* SrP3 (strontium phosphide) (#12), Sr vacancy (V_Sr), 4i site at (0.04, 0, 0.24), under the growth conditions most favorable for the defect: r2SCAN with HSE06 band edges (remark: further charges may be stable) formation energy (EF = Eg/2) 0.94 eV
* 2H-WS2 (P63/mmc), N on S's site next to interstitial H: HSE06 (remark: shallow levels aren't counted) only stable defect charge 0 e
* GaN (gallium nitride), Ga-site B next to Ga-site Zn (B_Ga–Zn_Ga): HSE06 (remark: shallow levels aren't counted) highest stable charge state 0 e, lowest stable charge state -1 e
* SrS2 (strontium sulfide) (#140), (1 1 2) surface plane, outermost layer a half layer of Sr2S2, subsurface S, from the bulk band edges: HSE06 VBM depth below vacuum 4.2 eV
* ZrSe3 (zirconium selenide) (#63), (1 3 0) surface plane, outermost layer Se, subsurface Se (out of ZrSe), Zr (out of ZrSe), Se and Se, from the bulk band edges: r2SCAN+rVV10 electron affinity χ 4.8 eV
* HfTi2N (Cmmm), (010) surface, ending in Ti over HfN: r2SCAN work function Φ 3.4 eV
* anti-Ruddlesden-Popper Ca4Sb2O, Ca-site Fe (Fe_Ca), Wyckoff 4c, x = 0, y = 0.5, z = 0, in the chemical potential limit that most favors the defect: r2SCAN+rVV10 with HSE06 band edges energy of formation for net charge +1 with the electron chemical potential at the VBM 1.45 eV, energy of formation for net charge 0 with the electron chemical potential at the VBM 1.33 eV, energy of formation for net charge -1 with the electron chemical potential at the VBM 2.57 eV
* In2O3, W migration by the interstitial mechanism, bixbyite, charge +4: r2SCAN (remark: In r2SCAN a form with the displaced host atom further from the guest, or the host further rearranged, lies up to 1.2 eV below the lowest compact form; If the spin changes on the way, to 2 unpaired electrons, the barrier in r2SCAN could be as low as 1.58 eV; If the spin changes on the way, to 2 unpaired electrons, the barrier in HSE06 could be as low as 1.50 eV; this method missed its lab check) migration energy for three-dimensional diffusion 1.94 eV
* Ba2PtZrO6 (barium platinum zirconium oxide) (#225), Pt antisite on the Ba site (Pt_Ba), Δμ at the growth limit of lowest defect ΔHf: r2SCAN with HSE06 band edges (remark: further charges may be stable) formation energy (EF = Eg/2) 3.23 eV
* Mg1 O4 Se1 (#63), Mg vacancy (V_Mg): HSE06 (2+/0) charge transition level above the VBM 0.12 eV, (2+/0) charge transition level below the CBM 5.22 eV, acceptor ionization energy (0/1-) 1.16 eV, (0/1-) charge transition level below the CBM 4.18 eV, (1-/2-) charge transition level above the VBM 1.80 eV, (1-/2-) charge transition level below the CBM 3.55 eV
* CuC5N2H5I(0 1 1) surface (#2), outermost layer H, subsurface H and H, from the bulk band edges: r2SCAN+rVV10 VBM depth below vacuum 4.5 eV
* Ga2 Ge1 Na2 O6 (#12), Ga antisite on the Na site (Ga_Na): r2SCAN with HSE06 band edges (remark: further charges may be stable) no-phonon line energy for hole trapping by the defect in charge state 0 3.05 eV, structural relaxation energy after a defect of charge 0 captures a hole 1.18 eV, avg. phonon energy (h⁺ capture at q = 0) 57 meV, lower bound on the Huang–Rhys factor S for hole capture in charge state 0 20.5, classical barrier for nonradiative hole capture in charge state 0 0.75 eV, peak photon energy emitted if hole capture by the 0 charge state is radiative 1.88 eV
* H1 Nd1 O1(1 1 1) surface (#129), outermost layer H2O2, subsurface 4 Nd, from the bulk band edges: HSE06 (remark: 4f levels left out) electron affinity χ 1.6 eV
* ordered Mg0.2Hg0.8Se (#119), Hg vacancy (V_Hg), on the 4e position, fractional coordinates 0, 0, 0.2: HSE06 (4+/2+) charge transition level above the VBM 0.22 eV, (4+/2+) charge transition level below the CBM 0.20 eV
* CuGaSe1.792S0.208 (#122), randomly mixed alloy: r2SCAN average volume per atom 21 Å^3/atom
* Bi6SnTe10 (R-3m), (0001) surface, ending in Te over Bi, Te, Bi, Te, Te, Bi, Te and Sn, from the bulk band edges: r2SCAN+rVV10 VBM depth below vacuum 5.1 eV
* intermetallic TiAl3 (#139): r2SCAN shortest Al–Al bond length 2.72 Å, minimum Ti–Al interatomic distance 2.72 Å
* rhombohedral LaAlO3 (#167), O-site N next to the O vacancy (N_O–V_O): PBE0 (remark: N_O–v_O(+6) may not be converged) pairing energy (N_O^{4+} + V_O^{2+} ⇌ (N_O-V_O)^{6+}, > 0 is attractive) -0.50 eV
* ordered Mg0.5Cd0.25Zn0.25S (#121), H interstitial (H_i), Δμ at the growth limit of lowest defect ΔHf: r2SCAN with HSE06 band edges energy of formation for net charge +1 with the electron chemical potential at the VBM -0.13 eV, energy of formation for net charge -1 with the electron chemical potential at the VBM 4.49 eV
* CaBi6V4O20 (calcium bismuth vanadium oxide) (#2), Ca-site La (La_Ca), Δμ at the growth limit of lowest defect ΔHf: r2SCAN with HSE06 band edges (remark: further charges may be stable) energy of formation for net charge +1 with the electron chemical potential at the VBM -2.75 eV
* 4H-SiC (P63mc), Al on Si's site next to Si on C's site: r2SCAN (remark: Al_Si–Si_C(+5) may not be converged; Al_Si–Si_C(+4) may not be converged) (5+/4+) charge transition level above the VBM -0.32 eV
* As1 Si1 Te3 (#148), H interstitial (H_i): DD-RSH-CAM (1+/1-) charge transition level above the VBM 0.18 eV, (1+/1-) charge transition level below the CBM 0.77 eV
* AgCuCrF6 (silver copper chromium fluoride) (#15), (1 1 0) surface plane, outermost layer Cu (out of CuCrF), subsurface 2 F (out of 3 F), F (out of 3 F), CrF (out of CuCrF) and F: r2SCAN+U energy separation of unfilled surface states below the conduction-band bottom 0.64 eV, directionally averaged tensile surface stress 0.1 N/m
* wurtzite AlN (P63mc), Mg on Al's site next to a vacancy of Al: PBE0 (remark: Mg_Al–v_Al can rearrange into a lower defect) acceptor ionization energy (0/1-) 1.91 eV, (1-/2-) charge transition level above the VBM 2.68 eV, (2-/3-) charge transition level above the VBM 3.29 eV